DFT results

When the (100) face of GeSiSe3 [P2_1/c, no. 14] is calculated with r²SCAN+D4, the surface formation energy is 0.1 J/m^2.
We ran r2SCAN on the (100) surface of MgZr4O9 [C2/m] and found that its surface formation energy is 1.0 J/m^2.
We ran PBEsol on the (112) face of MoSi2-type Au2Al and found that its surface formation energy is 1.1 J/m^2.
We ran r2SCAN on the (10-1) face of thorutite (ThTi2O6) and found that its surface formation energy is 0.9 J/m^2.
When the (103) face of LaMg2Zn4 [I4/mmm, no. 139] is calculated with r2SCAN, the surface formation energy is 0.9 J/m^2.
We ran r2SCAN on the (010) face of Li9Mg8Ni2 [Cmmm, no. 65] (spin polarization neglected) and found that its surface formation energy is 0.4 J/m^2.
We ran r2SCAN on the (110) face of chalcopyrite CuGaTe2 [I-42d, no. 122] and found that its surface formation energy is 0.4 J/m^2.
When the (111) face of Ta6Co16Si7 G phase is calculated with r2SCAN, the surface formation energy is 2.8 J/m^2.
When the (100) face of HfRe [Pm-3m, no. 221] is calculated with PBEsol, the surface formation energy is 3.0 J/m^2.
We ran r2SCAN on the (0001) face of Ca6HgSn2Te9 [P-31m, no. 162] (remark: may be polar) and found that its surface formation energy is 0.7 J/m^2.
When the (331) face of Gd2Ge2O7 [Fd-3m, no. 227] is calculated with r2SCAN (remark: may be polar), the surface formation energy is 1.5 J/m^2.
When the (051) face of CuBeAlSiPN5 [C222_1, no. 20] is calculated with r2SCAN, the surface formation energy is 2.3 J/m^2.
We ran r2SCAN on the (113) face of Ir6BeGa4Al [P4mm, no. 99] and found that its surface formation energy is 1.8 J/m^2.
When the (100) face of IrCu17P9 [I-4m2, no. 119] is calculated with r2SCAN, the surface formation energy is 1.0 J/m^2.
When the (103) face of PdSe [P4_2/mmc, no. 131] is calculated with r2SCAN, the surface formation energy is 0.6 J/m^2.
When the (102) face of Li3Zn2Be2Al3S10 [P2_1, no. 4] is calculated with r2SCAN, the surface formation energy is 0.4 J/m^2.
When the (210) face of Ti13Re3Pt16N6 [Pm-3m, no. 221] is calculated with r2SCAN, the surface formation energy is 2.4 J/m^2.
When the (110) face of La3NbO7 [Cmcm, no. 63] is calculated with r2SCAN, the surface formation energy is 0.9 J/m^2.
We ran r²SCAN+rVV10 on the (10-10) surface of SnGe8 [P-3] and found that its surface formation energy is 1.2 J/m^2.
We ran r2SCAN on the (10-10) surface of Ir3Ga [P63/mmc] and found that its surface formation energy is 1.8 J/m^2.
When the (100) face of Er2Pt9Ga3 [C2/c, no. 15] is calculated with r2SCAN, the surface formation energy is 1.6 J/m^2.
When the (331) face of IrAlGe [F-43m, no. 216] is calculated with r2SCAN, the surface formation energy is 1.3 J/m^2.
When the (10-14) surface of RhZr2N2Se2 [R-3m] is calculated with r2SCAN, the surface formation energy is 0.7 J/m^2.
We ran LDA on the (150) face of ScGe2 [Cmcm, no. 63] and found that its surface formation energy is 1.4 J/m^2.